DFT results

Task: estimate the hybrid DFT (HSE06) result for Al1 O6 W1 Y1 (P312).
Answer: calculated smallest direct gap 4.77 eV

Q: What does r²SCAN+U give for O4 Ti1 V2 (Imma)?
A: The calculated smallest direct gap is 1.07 eV.

Task: estimate the r²SCAN+U result for Cr1 O3 Ti1 (C2).
Answer: maximum local magnetic moment 2.42 Bohr magnetons, volume magnetization μ0M 0.00 T and ferromagnetic stabilization energy relative to the lowest competing magnetic order -33 meV per magnetic atom

Q: What does hybrid DFT (HSE06) give for PtGeI6 (R3)?
A: The calculated smallest direct gap is 1.36 eV.

Q: What does r²SCAN+U give for Mo2 O7 P2 (C2/m)?
A: The ΔEf is -2.08 eV atom⁻¹.

Task: estimate the DFT (r2SCAN) result for Rh3 Ru4 Sc8 (Pm-3m).
Answer: calculated density 6.85 g/cc, cohesive energy Ec 5.67 eV atom⁻¹ and total density of states (TDOS) at EF 0.47 per eV per atom

Q: What does r²SCAN+U+rVV10 give for Cr1 F5 Sc1 (Pmma)?
A: The maximum local magnetic moment is 3.08 Bohr magnetons, the volume magnetization μ0M is 0.00 T and the ferromagnetic stabilization energy relative to the lowest competing magnetic order is -37 meV per magnetic atom.

Task: estimate the r²SCAN+U+rVV10 result for Rb4Cr3Cl10 (P-1).
Answer: V/N 27.1 A^3/atom